First-principles data

Calculations on the (Zr$_{\mathrm{Al}}$–Ti$_{\mathrm{Al}}$) defect complex in AlN (charge -1, spin 1/2, about Cs symmetry, nucleus: Al with 4 N at 1.80 to 1.91 Å, 3.19 Å from the atom with the most spin, mean of 2 alike) with DD-PBE0 on HSE06 geometries (remark: the ground state is unsure; the isotropic part lacks core polarization) yield an isotropic ²⁷Al hyperfine coupling a of 22.8 MHz and an axial ²⁷Al hyperfine coupling b (A∥ = a + 2b) of 1.45 MHz. Calculations on the (Ge$_{\mathrm{Al}}$–C$_{\mathrm{Al}}$) defect complex in corundum (Al$_2$O$_3$) (charge +1, spin 1/2, about C3 symmetry, nucleus: Al with 6 O at 1.84 to 1.97 Å, 2.84 Å from the atom with the most spin, mean of 3 alike) with PBEsol on HSE06 geometries (remark: the isotropic part lacks core polarization) yield an isotropic ²⁷Al hyperfine coupling a of 2.86 MHz and an axial ²⁷Al hyperfine coupling b (A∥ = a + 2b) of 0.96 MHz.